Computed values

Crystal & Space group & Method & Result \\
\hline
TlAgSeO$_{4}$ & I-4 & DFT-r2SCAN & avg. Bader charge (Tl) 0.81 e; avg. Bader charge (Ag) 0.72 e; avg. Bader charge (Se) 2.90 e; avg. Bader charge (O) -1.11 e \\
Ca$_{2}$MgCr$_{2}$O$_{8}$·2H$_{2}$O & P-1 & r²SCAN+U & avg. Bader charge (Ca) 1.65 e; avg. Bader charge (Mg) 1.77 e; avg. Bader charge (Cr) 2.10 e; avg. Bader charge (O) -1.18 e; avg. Bader charge (H) 0.65 e \\
Ca[B(OH)4]2 & P-1 & r²SCAN+rVV10 & avg. Bader charge (Ca) 1.66 e; avg. Bader charge (H) 0.62 e; avg. Bader charge (B) 2.43 e; avg. Bader charge (O) -1.43 e \\
ZrVW intermetallic & Imma & DFT-r2SCAN & avg. Bader charge (Zr) 1.31 e; avg. Bader charge (V) 0.17 e; avg. Bader charge (W) -1.48 e \\
Y2Co2Ga & Cmmm & DFT-r2SCAN & avg. Bader charge (Y) 1.57 e; avg. Bader charge (Co) -0.99 e; avg. Bader charge (Ga) -1.17 e \\
U(C$_{2}$O$_{4}$)$_{2}$·2H$_{2}$O & C2/c & r²SCAN+rVV10 & avg. Bader charge (U) 2.80 e; avg. Bader charge (H) 0.64 e; avg. Bader charge (C) 1.75 e; avg. Bader charge (O) -1.24 e \\
Sc$_{2}$Pd$_{5}$Sn intermetallic & Pbam & DFT-r2SCAN & avg. Bader charge (Sc) 1.67 e; avg. Bader charge (Pd) -0.73 e; avg. Bader charge (Sn) 0.32 e \\
gold germanide Au$_{3}$Ge & Pmm2 & DFT-r2SCAN & avg. Bader charge (Au) -0.14 e; avg. Bader charge (Ge) 0.41 e \\
niobium sulfide Nb$_{3}$S$_{4}$ & C2/m & DFT-r2SCAN & avg. Bader charge (Nb) 1.47 e; avg. Bader charge (S) -1.10 e \\
Sr2Ir3PtSb4 & P-4m2 & DFT-r2SCAN & avg. Bader charge (Sr) 1.43 e; avg. Bader charge (Ir) -1.14 e; avg. Bader charge (Pt) -0.89 e; avg. Bader charge (Sb) 0.36 e \\
CaRh2Ga2 & P4/nmm & DFT-r2SCAN & avg. Bader charge (Ca) 1.44 e; avg. Bader charge (Rh) -0.99 e; avg. Bader charge (Ga) 0.27 e \\
ZnNpF$_{6}$·3H$_{2}$O & C2/c & r²SCAN+U & avg. Bader charge (Zn) 1.52 e; avg. Bader charge (Np) 2.89 e; avg. Bader charge (O) -1.24 e; avg. Bader charge (H) 0.64 e; avg. Bader charge (F) -0.76 e \\
Zn$_{8}$GaAl$_{2}$ intermetallic & C2/m & DFT-r2SCAN & avg. Bader charge (Zn) -0.13 e; avg. Bader charge (Ga) -0.13 e; avg. Bader charge (Al) 0.60 e \\
Sc2Mg2AuCd3 & P-4m2 & DFT-r2SCAN & avg. Bader charge (Sc) 1.47 e; avg. Bader charge (Mg) 1.54 e; avg. Bader charge (Au) -2.16 e; avg. Bader charge (Cd) -1.29 e \\
Ca$_{2}$MgGa$_{3}$ intermetallic & Cm & DFT-r2SCAN & avg. Bader charge (Ca) 1.33 e; avg. Bader charge (Mg) 1.29 e; avg. Bader charge (Ga) -1.32 e \\
RbBaSbSe4 & P21/m & r²SCAN+rVV10 & avg. Bader charge (Rb) 0.83 e; avg. Bader charge (Ba) 1.48 e; avg. Bader charge (Sb) 1.17 e; avg. Bader charge (Se) -0.87 e \\